First-principles data

- BaI₂·2H₂O [No. 15]: DFT-r2SCAN static permittivity 9.4
- NaMnSi2O6 [C2/c]: r²SCAN+U and HSE06 static permittivity 7.7
- Ag₂PdSnF₈ [No. 2]: DFT-r2SCAN static permittivity 6.3
- LiLa₄AuO₈ [No. 65]: DFT-r2SCAN static permittivity 19.0
- SrSbF₇ [No. 2]: DFT-r2SCAN static permittivity 5.4
- Sr₃P₁₄ [No. 14]: DFT-r2SCAN static permittivity 13.3
- SrMg₂F₆ [No. 162]: DFT-r2SCAN static permittivity 6.0
- BiF₅ [No. 15]: r²SCAN and r²SCAN+rVV10 static permittivity 6.8
- Zn₂SiTe₄ [No. 121]: r²SCAN and r²SCAN+rVV10 static permittivity 10.4
- RbMnAs [No. 129]: r²SCAN+rVV10 and HSE06 static permittivity 9.6
- Na₅ReO₆ [No. 12]: DFT-r2SCAN static permittivity 13.3
- BaV2(P2O7)2 [P-1]: r²SCAN+U and HSE06 static permittivity 7.6